Q: What does r²SCAN+rVV10 give for P in place of N at the 180° domain wall on (21-30) in wurtzite GaN (an IDB* with a kink every 2½ cells, whose step moves those kinks, charge 0, one defect per 87 Å² of wall) (remark: not checked against measurements)?
A: The defect–wall interaction energy, with attraction counted as positive is 0.033 eV and the absolute value of the defect energy difference between the two domains is 0.000 eV.

Q: What does HSE06 on r²SCAN+rVV10 geometries give for W in place of Hf at the 180° domain wall on (100) in polar orthorhombic (Pca21) HfO2 (with the tetragonal pattern kept and the polar layers in register, charge +2, defect at (0, 0, 0) of the non-polar parent's cell, one defect per 51 Å² of wall) (remark: not checked against measurements; the fixed cell favours places midway through a step; uncorrected for its images' field, which can attract the wall)?
A: The defect–wall interaction energy, with attraction counted as positive is 0.118 eV.

Q: What does LDA on r²SCAN+rVV10 geometries give for a vacancy of O at the 180° domain wall on (100) in polar orthorhombic (Pca21) HfO2 (with the tetragonal pattern kept and the polar layers in register, charge +1, defect at (0.25, 0.75, 0.25) of the non-polar parent's cell, 3-fold O site, one defect per 51 Å² of wall) (remark: not checked against measurements; the wall slides freely from some places; the fixed cell favours places midway through a step; uncorrected for its images' field, which can attract the wall)?
A: The defect–wall interaction energy, with attraction counted as positive is 0.227 eV.

Task: estimate the LDA on r²SCAN+rVV10 geometries result for Al substituting for Zr paired with an O vacancy at the 180° domain wall on (010) in polar orthorhombic (Pca2₁) ZrO2 (same sign of tetragonal distortion in both domains, no polar-layer offset, defect of charge +1 at fractional coordinates (0, 0, 0) and (0.25, -0.25, -0.25) of the paraelectric parent, 3-coordinated oxygen site, wall area 54 Å² per defect) (remark: not checked against measurements; the wall slides freely from some places; uncorrected for its images' field, which can attract the wall).
Answer: defect–wall interaction energy, with attraction counted as positive 0.158 eV

Task: estimate the r²SCAN+rVV10 result for Si-for-Hf substitution at the (010)-plane 180° ferroelectric domain wall in o-phase (Pca2_1) HfO2 (tetragonal pattern retained, polar layers in registry, +1% biaxial strain perpendicular to the polar axis, charge state 0, defect at fractional (0, 0, 0) of the non-polar parent, 53 Å² of wall area per defect) (remark: not checked against measurements; the wall slides freely from some places; the wall is held partway through a step, so it depends on the defects' spacing).
Answer: defect–wall interaction energy, with attraction counted as positive 0.905 eV